Calculated properties

SiOₓ (amorphous, x = 1.75, cell formula Si40O70), reaction Si-O + H2 → Si-H + H-O of one molecule with one Si-O bond, at one 1.65 Å bond picked for a low transition state, with the attacked Si bonded to 3 O and 1 Si, and the leaving O to 2 Si at an angle of 135° to the bond, with the molecule beside it, before it reacts
functional: r²SCAN+rVV10
remark: the glass is a bond-switching model
net Bader charge of the silicon atom under attack: 2.43 e
AIM charge on the departing oxygen atom: -1.64 e
Bader charge of the molecule's attacking hydrogen: -0.01 e
transferred-H Bader charge: 0.01 e

a-Si:H with C_H = 10 at.% (simulation cell: H12Si108), reaction Si-Si + H2S → Si-SH + H-Si of one molecule with one Si-Si bond, at one 2.39 Å bond picked for a low transition state, with the attacked Si bonded to 4 Si, and the leaving Si to 4 Si at angles of 94°, 120° and 124° to the bond, with the molecule beside it, before it reacts
functional: r²SCAN+rVV10
remark: a learned potential made the glass
net Bader charge of the silicon atom under attack: 0.18 e
AIM charge on the departing silicon atom: -0.04 e
Bader charge of the molecule-derived S: -0.03 e
transferred-H Bader charge: 0.00 e

Si4O5N2 in the amorphous state, reaction Si-O + HBr → Si-Br + H-O of one molecule with one Si-O bond, representative 1.64 Å Si–O bond in the empty glass, attacked Si with 3 O + 1 N, leaving O with 2 Si at 117° to the bond
functional: r²SCAN+rVV10
remark: a learned potential made the glass
net Bader charge of the silicon atom under attack: 3.22 e
AIM charge on the departing oxygen atom: -1.64 e

amorphous SiO2 containing one OH for every six silicon atoms (simulated as Si36O75H6), reaction Si-OH + H2S → Si-SH + H2O of one molecule with one Si-OH bond, at one 1.62 Å bond picked as typical, with the attacked Si bonded to 4 O, and the leaving O to 1 H and 1 Si at an angle of 114° to the bond, with the molecule beside it, before it reacts
functional: r²SCAN+rVV10
remark: the glass is a bond-switching model
net Bader charge of the silicon atom under attack: 3.25 e
AIM charge on the departing oxygen atom: -1.47 e
Bader charge of the molecule-derived S: 0.00 e
transferred-H Bader charge: 0.00 e